Cu$_6$ZnBi in P$\bar{6}$m2 / GGA-PBEsol / cell volume per atom 13.6 A^3/atom
Hf$_2$NbZr$_2$N$_5$ in C2/m / GGA-PBE / cell volume per atom 11.7 A^3/atom